DFT results

With HSE06-D3(BJ)//r²SCAN+rVV10, we obtain for the reaction O-H* + Ru(cymene)(chd) → O-Ru(cymene)(chd·H)* (Ru(cymene)(chd) = (1,3-cyclohexadiene)(p-cymene)ruthenium) at a full inhibitor layer of (dimethylamino)trimethylsilane (bound by SiMe3(NMe2) + H* → SiC3H9* + C2H7N; 0.7 per nm²) on methylated amorphous SiO2 (a model of SiOCH), with 2.8 Si-CH3 and 1.4 OH per nm² (1.45 nm² cell) (remark: not checked against measurements; one patch of a glass that a learned potential made; the slab may have a lower form) a reaction energy (from the separated reactants to the adsorbed products) of -0.39 eV.
With r²SCAN+rVV10//rev-vdW-DF2, we obtain for HCOO(ads) → CO2(ads) + H(ads) on the Ru(10-11) surface (remark: not checked against measurements) a reaction energy (each species adsorbed separately) of -0.23 eV.
With r²SCAN+rVV10//rev-vdW-DF2, we obtain for the reaction HCl* → Cl* + H* on Al-terminated θ-CuAl2(001) precovered with 9.6 Cl per nm² (surface cell area 1.46 nm²) (remark: not checked against measurements; the surface itself rearranges; an adsorbed state may be short-lived; the layer has a lower arrangement that the search missed; may include a further rebuilding of the surface) a reaction energy (each species adsorbed separately) of -1.01 eV.
With r²SCAN+rVV10//rev-vdW-DF2, we obtain for splitting of Al(CH3)I* into co-products AlI* and CH3* on the (111) face of copper (remark: this method puts whole depositions too far uphill; a bond is so stretched that an adsorbate may be little more than its pieces) a reaction energy (each species adsorbed separately) of 0.90 eV.
With optB88-vdW//rev-vdW-DF2, we obtain for the reaction W((CH3)3CN)* → W(CH3C(CH2)(CH3)N)* + H* on W(110) (remark: this method puts whole depositions too far uphill; a bond is so stretched that an adsorbate may be little more than its pieces; a ligand is bound by another atom than usual) a reaction energy (each species adsorbed separately) of -0.15 eV.
With optB88-vdW//rev-vdW-DF2, we obtain for the reaction Rh(acac)(CO)2* → Rh(CH3C(O)CHC(CH2)O)(CO)2* + H* on Rh(211) (acac: acetylacetonate) (remark: this method puts whole depositions too far uphill) a reaction energy (each species adsorbed separately) of -0.18 eV.
Calculations on the reaction CH2OH* → CH2* + OH* on Ni-terminated δ-Ni2Si(100) (axes b < a < c) with optB88-vdW//rev-vdW-DF2 (remark: not checked against measurements) yield a reaction energy (each species adsorbed separately) of -0.73 eV.
Calculations on the reaction N-H* + N-Hf(NEtMe)3* → (N)2Hf(NEtMe)2* + HNEtMe (later ligand exchange; following N-H* + Hf(NEtMe)4 → N-Hf(NEtMe)3* + HNEtMe; the grafted Hf is bonded to one NH and one NH2 of the surface) on β-Si3N4(0001) with 6.0 NH2 and 6.0 NH per nm² (1.50 nm² cell) with ωB97M-V//r²SCAN+rVV10 (remark: not checked against measurements) yield a reaction energy (to the separated products) of 0.49 eV, a reaction energy (to the separated products, at the best site found) of 0.37 eV, a reaction energy (to the adsorbed products, before desorption) of -0.09 eV and a desorption energy of the gaseous product of 0.58 eV.
With rev-vdW-DF2, we obtain for cleavage of hydrogen from surface-bound CHC, with C2 and H both staying adsorbed, on Al3Ta(110) terminated by aluminum (remark: not checked against measurements) a reaction energy (each species adsorbed separately) of 0.76 eV.
With PBE0-D3(BJ) on r²SCAN+rVV10 geometries, we obtain for the reaction Ga-O + H2O → Ga-OH + H-O of one molecule with one Ga-O bond in non-crystalline Ga2O3 (attack on the Ga of an GaO4 unit at one 1.93 Å bond chosen for a low saddle point, leaving O shared by 3 Ga at 93° and 137° to that bond) (remark: the same calculation in r2SCAN+rVV10 missed its lab check on reaction energies; a learned potential made the glass; other bonds change too; the search is unsure in glasses with a metal; the molecule falls apart with no barrier) a reaction energy (from the free gas and the empty glass, negative if favourable) of -0.87 eV.
Calculations on the reaction MoH(Cp)* → MoH* + (Cp)* on Mo(111) with optB88-vdW//rev-vdW-DF2 (remark: this method puts whole depositions too far uphill) yield a reaction energy (each species adsorbed separately) of 0.25 eV.
With optB88-vdW//rev-vdW-DF2, we obtain for the fragmentation of surface-bound Ni(CH3N(CH3)CH2CHN(CH3)CH3) into adsorbed atomic nickel and adsorbed CH3N(CH3)CH2CHN(CH3)CH3 on the silicon-terminated NiSi2(111) facet (remark: this method puts whole depositions too far uphill) a reaction energy (each species adsorbed separately) of 0.24 eV.
With RPBE//rev-vdW-DF2, we obtain for the reaction C2* → 2 C* on Si-terminated TiSi(210) (axes b < c < a) (remark: not checked against measurements; the surface itself rearranges) a reaction energy (each species adsorbed separately) of 1.04 eV.
Calculations on SiH2F(ads) → SiHF(ads) + H(ads) on the Ir(211) surface with r²SCAN+rVV10//rev-vdW-DF2 (remark: not checked against measurements; a pose with a barely broken bond is lower) yield a reaction energy (each species adsorbed separately) of -1.56 eV.
Calculations on the reaction [C2H4O]H* + MoO2Cl2 → [C2H4O]MoO2Cl* + HCl at a full inhibitor layer of ethanol (bound by EtOH → C2H5O* + ½ H2; 4.2 per nm²) on bare platinum(111) (1.67 nm² supercell) with optB88-vdW//r²SCAN+rVV10 (remark: not checked against measurements; the reference layer relaxed to a lower form) yield a reaction energy (from the separated reactants to the adsorbed products) of -0.36 eV.
Calculations on the surface reaction Ti(NH)I2(ads) → Ti(HI)NI(ads) on TiN(100) with N/Ti termination with optB88-vdW//rev-vdW-DF2 (remark: this method puts whole depositions too far uphill) yield a reaction energy (each species adsorbed separately) of 2.56 eV.
Calculations on the elementary step CH3NCH2* → CH3NCH* + H* on the Si-terminated (011) surface of IrSi (axes b < a < c) with rev-vdW-DF2 (remark: not checked against measurements) yield a reaction energy (each species adsorbed separately) of -0.29 eV.
With HSE06-D3(BJ)//r²SCAN+rVV10, we obtain for the etch step HF(g) → F (on 1 Hf) + H (on 1 O) (HF splitting its H-F bond, starting over Hf and O) on aminated monoclinic HfO2(001) surface carrying 3.8 μ-NH2 and 3.8 μ-OH groups per nm² (1.06 nm² surface cell) (remark: not checked against measurements; the surface is metastable, as it has a lower form) a reaction energy (from the separated reactants to the product) of -1.20 eV and an energy of the same dissociation (from the separated reactants to its lowest product found, which may be bonded otherwise than in the equation) of -1.39 eV.
With r²SCAN+rVV10, we obtain for the reaction Si-H* + MoCp2H2 → Si-MoH(C5H5)2* + H2 (MoCp2H2 = bis(cyclopentadienyl)dihydridomolybdenum) on Si(100)-(2×1):H with one H per dimer atom (1.18 nm² supercell) (remark: not checked against measurements) a reaction energy (from the separated reactants to the adsorbed products) of -0.77 eV, a reaction energy (from the separated reactants to the separated products) of -0.71 eV and a desorption energy of the gaseous product of 0.06 eV.
With rev-vdW-DF2, we obtain for the decomposition of the NO adsorbate to N and O adatoms on silicon-terminated Mo3Si(110) (remark: not checked against measurements) a reaction energy (each species adsorbed separately) of -2.05 eV.
With r²SCAN+rVV10//rev-vdW-DF2, we obtain for cleavage of hydrogen from surface-bound SiH2F2, with SiHF2 and H both staying adsorbed, on TaSi2(10-12) terminated by silicon (remark: not checked against measurements) a reaction energy (each species adsorbed separately) of -0.23 eV.
With rev-vdW-DF2//r²SCAN+rVV10, we obtain for the reaction [C2H3O2]* + Hf(NMe2)4 → NMe2* + [C2H3O2]Hf(NMe2)3* (Hf(NMe2)4 = tetrakis(dimethylamido)hafnium) at a full inhibitor layer of acetic acid (bound by AcOH + OH* → C2H3O2* + H2O; 4.1 per nm²) on amorphous TiO2 with 4.1 OH per nm² (1.46 nm² cell) (remark: not checked against measurements; in the adsorbed product the ligand only bridges to the surface; one patch of a glass that a learned potential made) a reaction energy (from the separated reactants to the adsorbed products) of -0.39 eV.
Calculations on SiClF2* → SiF2* + Cl* on Ni/Si-terminated NiSi(111) with optB88-vdW//rev-vdW-DF2 (remark: not checked against measurements) yield a reaction energy (each species adsorbed separately) of -0.42 eV.
Calculations on the reaction PH3(g) → PH2* + H* (dissociative adsorption) at the two atoms of one dimer (bare Ge and bare Ge) on clean Si(001)-2×1 (2.36 nm² cell) with RPBE//r²SCAN+rVV10 (remark: not checked against measurements) yield a reaction energy (from the separated reactants to the product) of -0.93 eV.
Calculations on the elementary step SiHI2* + * → SiHI* + I* on tetragonal MoSi2(112) with Si termination with optB88-vdW//rev-vdW-DF2 (remark: not checked against measurements) yield a reaction energy (each species adsorbed separately) of -0.42 eV.
With rev-vdW-DF2, we obtain for the reaction SiCl2I2* → SiClI2* + Cl* on Si-terminated C54-TiSi2(111) (remark: not checked against measurements) a reaction energy (each species adsorbed separately) of -0.93 eV.
With rev-vdW-DF2 on r²SCAN+rVV10 geometries, we obtain for the reaction Si-Si + H2O → Si-OH + H-Si of one molecule with one Si-Si bond in SiOₓ (amorphous, x = 1.75, cell formula Si40O70) (at one 2.35 Å bond picked for a low product and as typical, with the attacked Si bonded to 3 O and 1 Si, and the leaving Si to 3 O and 1 Si at angles of 102°, 103° and 132° to the bond) (remark: the same calculation in r2SCAN+rVV10 missed its lab check on reaction energies; the glass is a bond-switching model) a reaction energy (from the free gas and the empty glass, negative if favourable) of -0.35 eV.
Calculations on AlH2I* → AlH2* + I* on Al/Ni-terminated NiAl(110) with RPBE//rev-vdW-DF2 (remark: this method puts whole depositions too far uphill) yield a reaction energy (each species adsorbed separately) of 0.12 eV.
Calculations on the reaction Ti(CH3C(CH3)O)* → Ti* + CH3C(CH3)O* on Al-terminated Al3Ti(110) with rev-vdW-DF2 (remark: this method puts whole depositions too far uphill) yield a reaction energy (each species adsorbed separately) of 1.09 eV.
Calculations on the dissociation of cyclo[C(CH3)(SiI)CHCHCHCH]* into cyclo[C(CH3)(Si)CHCHCHCH]* and I* on the Si-terminated PtSi(011) surface (axes b < a < c) with r²SCAN+rVV10//rev-vdW-DF2 (remark: not checked against measurements) yield a reaction energy (each species adsorbed separately) of -0.39 eV.
With RPBE//rev-vdW-DF2, we obtain for CH3CH(CH3)NCHCNC(CH2)CH3(ads) → CH3CH(CH3)NCHCNC(CH2)CH2(ads) + H(ads) on the Ni(111) surface (remark: not checked against measurements) a reaction energy (each species adsorbed separately) of 0.02 eV.
Calculations on the reaction H(g) + SiH3* → SiH2* + H2(g) (abstraction by a radical) at a surface Si atom on otherwise H-covered (11-20) surface of 4H-SiC (neighbouring C atom carrying H, lateral cell area 1.07 nm²) with r²SCAN+rVV10 (remark: not checked against measurements) yield a reaction energy (from the separated reactants to the separated products) of -0.88 eV.